DFT results

With r²SCAN+rVV10, we obtain for SnTe5Zr4 [#12] a mean interband ε″ (800–2500 nm) of 14.